r2SCAN+SOC gives p-type conduction in Ba3SrNb2O9 [P-3m1] a highest power factor normalised by the relaxation time at 300 K of 25 ×10¹⁰ W/(m K² s), a highest power factor normalised by the relaxation time at 600 K of 38 ×10¹⁰ W/(m K² s) and a highest power factor normalised by the relaxation time at 900 K of 43 ×10¹⁰ W/(m K² s).
r2SCAN meta-GGA gives Fr2TlF3 [Cmcm] a specific heat at constant volume at 298 K of 0.206 J/(g K).
r2SCAN+rVV10 gives Ba3Te2S [P-3m1] a phonon free energy at 50 K of 17 meV/atom, a phonon free energy at 100 K of 9 meV/atom, a phonon free energy at 200 K of -22 meV/atom, a phonon free energy at 298 K of -64 meV/atom, a phonon free energy at 600 K of -239 meV/atom and a phonon free energy at 1000 K of -530 meV/atom.
HSE06+SOC gives n-type carriers in lithium nitridoborate [P42/mnm] a S at carrier concentration 1e+18 cm⁻³ and T = 900 K of -690 μV/K, a S at carrier concentration 1e+19 cm⁻³ and T = 900 K of -492 μV/K, a S at carrier concentration 1e+20 cm⁻³ and T = 900 K of -296 μV/K and a S at carrier concentration 1e+21 cm⁻³ and T = 900 K of -124 μV/K.
r2SCAN meta-GGA predicts that sodium cyanamide [C2/m] has a cell volume per atom of 12.8 Å^3/atom.
r2SCAN meta-GGA predicts that hafnium digermanide [Cmcm] (600 K) has a median group velocity of heat-carrying phonons along the direction of lowest thermal conductivity of 1.9 km s⁻¹ and a median relaxation time of heat-carrying phonons along the lowest-κ direction of 15 ps.
r2SCAN+U predicts that GaCr(BO3)2 [R-3] has a frequency of the highest phonon mode of 1387 cm⁻¹, a highest zone-center longitudinal optical phonon frequency of 1387 cm⁻¹, a phonon band centre of 570 cm⁻¹, a θ_D (from mean phonon frequency) of 1093 K, a maximum phonon gap width Δω_max of 283 cm⁻¹ and a vibrational energy at 0 K of 106.0 meV/atom.
r2SCAN meta-GGA gives Sm2O2Te [I4/mmm] a frequency of the highest polar LO mode of 546 cm⁻¹.
HSE06 hybrid DFT predicts that K3NaTh2O6 [C2/c] has a high-frequency dielectric constant of 3.07, a real part of the refractive index of 1.75, a Δn of 0.107, a sub-bandgap reflectance of 0.075 and an electronic polarizability of 20.8 Å³ per formula unit.
r2SCAN meta-GGA gives CaGa2O(BO3)2 [R32] an ordinary refractive index of 1.621 and a refractive index n_c (E ∥ c) of 1.578.
r2SCAN+U gives CaCrSi4O10 [P4/ncc] an average self-force constant of Ca of 115 N/m, an average self-force constant of Cr of 251 N/m, an average self-force constant of Si of 771 N/m and an average self-force constant of O of 369 N/m.
r2SCAN+SOC gives n-type carriers in Pb6Se5 [C2/m] (remark: The undoped crystal's own electrons and holes change the coefficient by 10 μV/K or more up to 10²¹ per cm³ at 300 K, up to 10²¹ at 600 K and up to 10²¹ at 900 K, and the second set's often at heavier doping and lower temperature too. Those values hang on the overlap, and on giving electrons and holes the same relaxation time. r2SCAN can close a real gap. HSE06 gives these bands no gap) a S at carrier concentration 1e+18 cm⁻³ and T = 900 K of -9 μV/K, a S at carrier concentration 1e+19 cm⁻³ and T = 900 K of -10 μV/K, a S at carrier concentration 1e+20 cm⁻³ and T = 900 K of -15 μV/K and a S at carrier concentration 1e+21 cm⁻³ and T = 900 K of -39 μV/K.
PBEsol+SOC gives Hf4C3N [Pm-3m] a (1/ρ)(dρ/dT) at 300 K of 0.49 % per K, a ρ(77 K) of 1.2 μΩ-cm, an electrical resistivity ρ at 300 K of a 8 nm wire oriented along the most favourable of the three axes of 26 μΩ-cm, a current-weighted carrier mean free path ℓ (300 K) of 12 nm, a Drude scattering time τ at 300 K of 14 fs and an electron thermal conductivity k_e at 300 K (WF law) of 53 W m-1 K-1.
r2SCAN+rVV10 predicts that MgAl2Se2S2 [R-3m] has an E_hull of 2 meV/atom, a crystal binding energy relative to isolated atoms of 4.26 eV atom⁻¹ and a ρ_calc of 3.18 g/cm^3.
r2SCAN meta-GGA gives TiRh [P4/mmm] (remark: has imaginary modes; without LO-TO splitting) a highest Γ-point phonon frequency of 198 cm⁻¹.
r2SCAN meta-GGA predicts that tetragonal tungsten monoboride (600 K) has a median mean free path of heat-carrying phonons of 37 nm, a median v_g (heat carriers) of 3.1 km s⁻¹ and a κ-weighted median phonon relaxation time of 12 ps.
r2SCAN+U gives Mg30MnFeO32 [Pmmm] (300 K) a frequency ω at which the normalized cumulative κ_L of 100 nm grains reaches 50% of 156 cm⁻¹ and a frequency ω at which the normalized cumulative κ_L of 100 nm grains reaches 90% of 385 cm⁻¹.
r2SCAN meta-GGA gives Tm(SO4)(OH) [P21/c] a centroid of the Tm-projected phonon DOS of 131 cm⁻¹, a centroid of the H-projected phonon DOS of 1679 cm⁻¹, a centroid of the S-projected phonon DOS of 703 cm⁻¹ and a centroid of the O-projected phonon DOS of 508 cm⁻¹.
r2SCAN meta-GGA predicts that ZnSeF [C2] has a centroid of the Zn-projected phonon DOS of 167 cm⁻¹, a centroid of the Se-projected phonon DOS of 152 cm⁻¹ and a centroid of the F-projected phonon DOS of 266 cm⁻¹.
r2SCAN+SOC gives n-type carriers in rhombohedral perovskite mercury titanate [R-3c] a highest power factor normalised by the relaxation time at 300 K of 5.9 ×10¹⁰ W/(m K² s), a highest power factor normalised by the relaxation time at 600 K of 22 ×10¹⁰ W/(m K² s) and a highest power factor normalised by the relaxation time at 900 K of 45 ×10¹⁰ W/(m K² s).
r2SCAN meta-GGA predicts that gallium vanadate [C2/m] has a square root of the a-axis mean-square displacement of Ga at 298 K of 0.069 Å, a b-axis RMS displacement of Ga at 298 K of 0.057 Å, a 298 K rms displacement ⟨u_c²⟩^(1/2) of gallium atoms of 0.074 Å, a square root of the a-axis mean-square displacement of V at 298 K of 0.058 Å, a b-axis RMS displacement of V at 298 K of 0.068 Å and a 298 K rms displacement ⟨u_c²⟩^(1/2) of vanadium atoms of 0.065 Å.
r2SCAN+U gives BiCoO(AsO4) [P-1] a square root of the a-axis mean-square displacement of As at 298 K of 0.081 Å, a b-axis RMS displacement of As at 298 K of 0.079 Å, a 298 K rms displacement ⟨u_c²⟩^(1/2) of arsenic atoms of 0.072 Å, a square root of the a-axis mean-square displacement of O at 298 K of 0.098 Å, a b-axis RMS displacement of O at 298 K of 0.105 Å and a 298 K rms displacement ⟨u_c²⟩^(1/2) of oxygen atoms of 0.097 Å.
r2SCAN meta-GGA gives lithium orthothioborate [Pnma] a wavenumber ν̃ of the most intense IR line of 822 cm⁻¹, an IR intensity of the most intense mode of 612 km/mol, an infrared intensity sum of 3170 km/mol and a frequency of the highest polar LO mode of 864 cm⁻¹.
r2SCAN and r2SCAN+rVV10 gives MgGaAlSe4 [I-4] an ordinary refractive index of 2.309 and a refractive index n_c (E ∥ c) of 2.361.